Calculations on Ru_Cd in chalcopyrite As2CdSn (I-42d) (on 1 of 8 sublattice sites) with MACE-MPA-0 (machine-learned potential) yield a substitution energy of 1.25 eV.
With r2SCAN+SOC, we obtain for K_Sr (13-fold site) in intermetallic BaSr3Zn2 (P4mm) (on 1 of 12 sublattice sites) a substitution energy of 0.76 eV.
Calculations on Mn_In (site 2 of 2) in monoclinic InO4V (C2/m) (on 1 of 4 sublattice sites) with HSE06 yield a substitution energy of 0.04 eV.
With r2SCAN+SOC, we obtain for P_Ge (site 4 of 7) in SnGe5 (tin germanide) (Pmm2) (on 1 of 20 sublattice sites) a substitution energy of 0.57 eV.
With r2SCAN+SOC, we obtain for Se substituting for Te (site 3 of 3) in Ag2SnTe3 (Cc) (1 in 18) (remark: doubtful: it includes the strain energy of another functional's geometry) a substitution energy of -0.20 eV.
With MS1, we obtain for Ni substituting for Zn (next to 4 Au and 4 Rh) in Rh3AuZn4 (Pmmm) (1 in 16) (remark: doubtful: it includes the strain energy of another functional's geometry) a substitution energy of 1.15 eV.
With SOGGA, we obtain for In_Cd in Cs2MgCdP2 (cesium magnesium cadmium phosphide) (P-4m2) (on 1 of 8 sublattice sites) a substitution energy of 0.50 eV.
With HSE06, we obtain for Au substituting for Sn in Cu2HgSnTe4 (I-42m) (1 in 4) (remark: doubtful: it includes the strain energy of another functional's geometry) a substitution energy of 1.77 eV.
With vdW-DF3-opt2, we obtain for Cl_S in CuIn3P2S2 (P-4m2) (on 1 of 8 sublattice sites) a substitution energy of 0.43 eV.
Calculations on Bi_Ge in GePdS3 (C2/m) (on 1 of 6 sublattice sites) with rVV10 yield a substitution energy of 1.41 eV.
With HSE06, we obtain for Au_Pt in intermetallic Ca3Pt2Ga4 (C2/m) (on 1 of 6 sublattice sites) a substitution energy of 0.87 eV.
With r2SCAN+SOC, we obtain for Pb_In (9-fold site) in intermetallic CoAuIn3 (P3m1) (on 1 of 18 sublattice sites) (remark: doubtful: it includes the strain energy of another functional's geometry) a substitution energy of 0.95 eV.
With HSE06, we obtain for Al_Ga (site 2 of 4) in As7Ga8P (R3) (on 1 of 16 sublattice sites) a substitution energy of -0.33 eV.
With r2SCAN+SOC, we obtain for Sb_Sn (site 2 of 3) in Sn3Ge2 (tin germanide) (F222) (on 1 of 18 sublattice sites) (remark: doubtful: it includes the strain energy of another functional's geometry) a substitution energy of 0.54 eV.
Calculations on As_Si (site 2 of 3) in La2Pt3NiSi4 (lanthanum platinum nickel silicide) (C222) (on 1 of 12 sublattice sites) with HSE06 yield a substitution energy of 0.45 eV.
Calculations on Pb substituting for Sn in Fe2CoSn (F-43m) (1 in 8) with PBEsol yield a substitution energy of 1.51 eV.
Calculations on Hf_Ta (site 2 of 4) in Ta4WTiC6 (tantalum tungsten titanium carbide) (P3m1) (on 1 of 16 sublattice sites) with r2SCAN (remark: doubtful) yield a substitution energy of -0.75 eV.
With LDA, we obtain for Mn_Al in fluorite-type Al2Pt (on 1 of 16 sublattice sites) (remark: doubtful: it includes the strain energy of another functional's geometry) a substitution energy of 2.12 eV.
Calculations on Zr_La (15-fold site) in intermetallic LaPtSn2 (P2_1/m) (on 1 of 8 sublattice sites) with SevenNet-l3i5 (machine-learned potential) yield a substitution energy of 1.50 eV.
With MACE-MPA-0 (machine-learned potential), we obtain for P_Te in A15 Nb3Te (on 1 of 8 sublattice sites) a substitution energy of -0.61 eV.
Calculations on Mg_Cu (site 2 of 2) in intermetallic Ni2Ag2Cu2Al9 (P3m1) (on 1 of 6 sublattice sites) with MACE-MPA-0 (machine-learned potential) yield a substitution energy of 1.47 eV.
With r2SCAN, we obtain for Sn_Sb in Zr5Ga2Sb (zirconium gallium antimonide) (Fmmm) (on 1 of 4 sublattice sites) a substitution energy of 0.76 eV.
Calculations on Al_Si in Pd5SnSi (palladium tin silicide) (P4/mmm) (on 1 of 4 sublattice sites) with r2SCAN yield a substitution energy of 0.25 eV.
Calculations on Mn_Cu (5-fold site) in Sr2MgCu3As4 (strontium magnesium copper arsenide) (C222) (on 1 of 9 sublattice sites) with MACE-MPA-0 (machine-learned potential) yield a substitution energy of 0.01 eV.
With r2SCAN, we obtain for Pb_Cu in Ba2Cu2SSe2 (C2/m) (on 1 of 8 sublattice sites) a substitution energy of 1.04 eV.
With r2SCAN, we obtain for Si substituting for Al in ZrPt3Al2 (P63/mmc) (1 in 12) a substitution energy of 0.98 eV.
Calculations on Sb_Sn (next to 6 Se) in SSe5Sn2Ta (P3m1) (on 1 of 8 sublattice sites) with rVV10 yield a substitution energy of 0.67 eV.
With PBEsol, we obtain for Ca substituting for K in K2AuBr4 (P4/mmm) (1 in 8) a substitution energy of -1.47 eV.
With PBEsol, we obtain for Ge_Al (site 1 of 3) in intermetallic TiAl5 (C2/m) (on 1 of 30 sublattice sites) a substitution energy of -0.01 eV.
Calculations on Na_W in 2H-Te2W (on 1 of 8 sublattice sites) with vdW-DF (remark: doubtful: it includes the strain energy of another functional's geometry) yield a substitution energy of 0.56 eV.
With r2SCAN, we obtain for Hg_Zn (next to 4 Hf, 4 Y and 3 Zn) in intermetallic Y2Hf3Zn2 (R3m) (on 1 of 8 sublattice sites) a substitution energy of -0.01 eV.
Calculations on Ga_Sn in CCaLa2Sn (P2/m) (on 1 of 6 sublattice sites) with r2SCAN+SOC (remark: doubtful: it includes the strain energy of another functional's geometry) yield a substitution energy of 1.52 eV.